Computed values

HSE06 gives (N2)_i in amorphous In–Ga–Zn–O (In:Ga:Zn = 3:2:1) (void-adjacent site where it sits as molecular N2 in charge state 0, neither N bonded to a metal, EF at the CBM, relative to N2 gas) (remark: a learned potential made the glass; not checked against measurements; without dispersion; one site in one model) a defect formation energy, q = 0 of 1.41 eV.

RPBE//rev-vdW-DF2 gives CH3NCH(ads) on the mixed Sc–Si termination of ScSi(010) (unit cell edges c < a < b) (remark: the same calculation in rev-vdW-DF2 missed its lab check) a formation energy E_f with respect to gaseous CH4, NH3 and H2 of 2.84 eV.

optB88-vdW//rev-vdW-DF2 gives Ru(10-11) with adsorbed NHN (remark: the same calculation in rev-vdW-DF2 missed its lab check) a formation energy referenced to gas-phase NH3 and H2 of 0.38 eV.

r2SCAN+rVV10//rev-vdW-DF2 predicts that Ir(111) with adsorbed AlH3Cl (remark: the same calculation in rev-vdW-DF2 missed its lab check; a bond is so stretched that an adsorbate may be little more than its pieces) has a ΔEf (vs. Al(s), HCl(g), H2(g)) of -5.56 eV.

optB88-vdW//rev-vdW-DF2 predicts that SiCl2SiCl3 on (010)-oriented NiSi with a mixed Ni/Si terminating layer (crystal axes chosen so that b < a < c) (remark: the same calculation in rev-vdW-DF2 missed its lab check) has a formation energy E_f with respect to gaseous HCl, SiH4 and H2 of -5.58 eV.

optB88-vdW//rev-vdW-DF2 predicts that RhCl(PF3) on the (111) surface of rhodium precovered with 6.0 oxygen atoms per nm² (surface cell area 1.01 nm²) (remark: the same calculation in rev-vdW-DF2 missed its lab check on clean surfaces) has an E_form (ref. Rh(s), HCl(g), HF(g), PH3(g), H2(g)) of -2.60 eV and an adsorption energy penalty vs. the clean surface (positive = weaker binding) of 0.83 eV.

r2SCAN+rVV10//rev-vdW-DF2 predicts that adsorbed Ta(CO)4 on Al-terminated Al3Ta(110) (remark: the same calculation in rev-vdW-DF2 missed its lab check) has a formation energy relative to Ta(s), CH4(g), H2O(g) and H2(g) of 7.15 eV.

optB88-vdW//rev-vdW-DF2 predicts that CFCCHC(CF2)O adsorbed on the Al-terminated θ-CuAl2(001) surface (remark: the same calculation in rev-vdW-DF2 missed its lab check) has an E_f (vs. H2O(g), CH4(g), HF(g), H2(g)) of 6.75 eV.

HSE06 predicts that interstitial H in amorphous In-Ga-Zn oxide (In:Ga:Zn = 1:1:2) (mean over sites, Fermi level at the conduction band minimum, against ½H2) (remark: a learned potential made the glass; not checked against measurements) has a defect formation energy, q = +1 of -0.73 eV and a DFE in charge state -1 (hydride only in charge state -1) of 0.99 eV.

r2SCAN+rVV10//rev-vdW-DF2 predicts that TaCp(CO) adsorbed on Si-terminated TaSi2(10-12) (remark: the same calculation in rev-vdW-DF2 missed its lab check; the surface itself rearranges) has a formation energy relative to Ta(s), CH4(g), H2O(g) and H2(g) of 5.73 eV.

optB88-vdW//rev-vdW-DF2 predicts that Mo(C6H6)(NH3) adsorbed on Mo/N-terminated β-Mo2N(001) (remark: the same calculation in rev-vdW-DF2 missed its lab check; close to its periodic image, so may depend on the cell's size; some starts fell apart, so it may be short-lived) has a formation energy relative to Mo(s), CH4(g), NH3(g) and H2(g) of 4.77 eV.

optB88-vdW//rev-vdW-DF2 predicts that TaCp(NH)(CO) adsorbed on N-terminated ε-TaN(10-11) (remark: the same calculation in rev-vdW-DF2 missed its lab check) has an E_form (ref. Ta(s), CH4(g), H2O(g), NH3(g), H2(g)) of 2.37 eV.

RPBE//rev-vdW-DF2 gives CH3CH2CHC adsorbed on Si-terminated ZrSi2(021) (axes c < a < b) (remark: the same calculation in rev-vdW-DF2 missed its lab check) a formation energy referenced to gas-phase CH4 and H2 of 4.43 eV.

DD-PBE0 predicts that an interstitial N2 molecule in amorphous In-Ga-Zn oxide (In:Ga:Zn = 10:1:1) (at a site beside a void where it rests at charge 0 as an N2 molecule, with N bonded to no metal, and N bonded to no metal, Fermi level at the conduction band minimum, against N2 gas) (remark: a learned potential made the glass; not checked against measurements; without dispersion; one site in one model) has a defect formation energy, q = 0 of 1.48 eV.

DD-PBE0 predicts that O interstitial in amorphous In-Ga-Zn-O (In:Ga:Zn = 3:1:1) (at a site where it rests at charge 0 as a peroxide ion, with O bonded to Zn at 1.97 Å, Ga at 2.04 Å, and O bonded to In at 2.09 Å, In at 2.19 Å, Fermi level at the conduction band minimum, against ½O2) (remark: a learned potential made the glass; not checked against measurements, and a related check on crystals missed; a single hole may be bound too weakly; one site in one model) has a defect formation energy, q = -1 of 0.64 eV.

r2SCAN+rVV10//rev-vdW-DF2 gives SiClCH3 adsorbed on Si-terminated PtSi(011) (axes b < a < c) (remark: the same calculation in rev-vdW-DF2 missed its lab check) an E_f (vs. CH4(g), SiH4(g), HCl(g), H2(g)) of -1.33 eV.

r2SCAN+rVV10//rev-vdW-DF2 predicts that Ni(CH2CHCH2) adsorbed on Ni(111) (remark: the same calculation in rev-vdW-DF2 missed its lab check) has a ΔEf (vs. Ni(s), CH4(g), H2(g)) of 3.46 eV.

HISS predicts that a-In-Zn-O (In:Zn = 2:1) containing an F_i defect (site occupied as fluoride at defect charge -1, F lying 1.99 and 2.17 Å from two Zn cations and 2.55 Å from one In, electron chemical potential at the CBM, ½F2 reference state) (remark: a learned potential made the glass; not checked against measurements; one site in one model) has a defect formation energy, q = -1 of -3.50 eV.

RPBE//rev-vdW-DF2 gives adsorbed AlI2 on Al/Co-terminated CoAl(110) (remark: the same calculation in rev-vdW-DF2 missed its lab check; a bond is so stretched that an adsorbate may be little more than its pieces; some starts fell apart, so it may be short-lived) a ΔEf (vs. Al(s), HI(g), H2(g)) of -3.71 eV.

HSE06 predicts that interstitial F in amorphous In-Ga oxide (In:Ga = 2:1) (at a site where it rests at charge -1 as a fluoride ion, with F bonded to Ga at 2.11 Å, In at 2.16 Å, In at 2.22 Å, Fermi level at the conduction band minimum, against ½F2) (remark: a learned potential made the glass; not checked against measurements; one site in one model) has a defect formation energy, q = -1 of -2.55 eV.

HSE06 predicts that F interstitial in amorphous In-Ga-Zn-O (In:Ga:Zn = 1:4:1) (site where it relaxes to a fluoride ion in charge state -1, F coordinated to two Ga atoms at 1.96 and 2.11 Å, EF at the CBM, relative to ½F2) (remark: a learned potential made the glass; not checked against measurements; one site in one model) has a defect formation energy, q = -1 of -3.08 eV.

rev-vdW-DF2 gives Me-amd adsorbed on Al/Ni-terminated NiAl(110) precovered with 4.3 CN per nm² (0.94 nm² cell, Me-amd: N,N'-dimethylacetamidinate) (remark: this method missed its lab check on clean surfaces; the layer rearranges into a higher form than its reference, and a lower one may exist; the search may have missed a lower arrangement of the layer) a formation energy E_f with respect to gaseous CH4, NH3 and H2 of 2.93 eV and an adsorption energy penalty vs. the clean surface (positive = weaker binding) of -0.25 eV.

HSE06 (relaxed in HSE06) predicts that (O2)_i in amorphous In–Ga–Zn–O (In:Ga:Zn = 1:3:6) (void-adjacent site average, EF = E_CBM, vs. O2(g)) (remark: a learned potential made the glass; not checked against measurements, and a related check on crystals missed; without dispersion) has a defect formation energy, q = 0 of 0.82 eV, a defect formation energy, q = -1 of 0.04 eV and a defect formation energy, q = -2 of -0.68 eV.

DD-PBE0 predicts that N_O in a-InGaZnO4 (cooling rate 270 K/ps) (on a fourfold O site with Ga (1.90, 2.04 Å) and In (2.12, 2.30 Å) neighbors in the pristine host, Fermi energy at the conduction band edge, with respect to ½N2 and ½O2) (remark: a learned potential made the glass; not checked against measurements, and a related check on crystals missed; one site in one model) has a defect formation energy, q = +1 of 5.60 eV and a defect formation energy, q = -1 of 3.63 eV.